{"compound": "(001)-oriented Mg5Hf13N16 surface", "space_group": "No. 10", "method": "r²SCAN", "work function φ [eV]": 4.42}
{"compound": "(0001)-oriented TaMo3N6 surface", "space_group": "No. 193", "method": "r²SCAN", "surface energy γ [J/m2]": 1.38}